Calculated properties

binary-encounter-Bethe (BEB) theory on G0W0 levels//ωB97X-D3(BJ) gives gaseous BOF2 (name: difluorooxoboron) (remark: not checked against measurements) an electron-impact TICS at 15 eV of 0.0172 Å², an electron-impact TICS at 20 eV of 0.532 Å², an electron-impact TICS at 30 eV of 2.08 Å², an electron-impact TICS at 50 eV of 3.86 Å², an electron-impact TICS at 70 eV of 4.63 Å² and an electron-impact TICS at 100 eV of 5.00 Å².
binary-encounter-Bethe (BEB) theory on Hartree-Fock orbitals with an ωB97M-V threshold predicts that gaseous FNO2 (name: nitryl fluoride) (remark: not checked against measurements) has an electron-impact TICS at 15 eV of 0.0658 Å².
binary-encounter-Bethe (BEB) theory on G0W0 levels//ωB97X-D3(BJ) predicts that gaseous CHF2O (name: difluoromethoxy radical) (remark: not checked against measurements) has an electron-impact TICS at 15 eV of 0.0535 Å², an electron-impact TICS at 20 eV of 0.710 Å², an electron-impact TICS at 30 eV of 2.43 Å², an electron-impact TICS at 50 eV of 4.41 Å², an electron-impact TICS at 70 eV of 5.26 Å² and an electron-impact TICS at 100 eV of 5.65 Å².
binary-encounter-Bethe (BEB) theory on G0W0 levels//ωB97X-D3(BJ) gives gaseous SiF3(NCO) (name: trifluoro(isocyanato)silane) (remark: not checked against measurements) an electron-impact TICS at 15 eV of 0.249 Å², an electron-impact TICS at 20 eV of 1.38 Å², an electron-impact TICS at 30 eV of 4.43 Å², an electron-impact TICS at 50 eV of 7.76 Å², an electron-impact TICS at 70 eV of 9.12 Å² and an electron-impact TICS at 100 eV of 9.67 Å².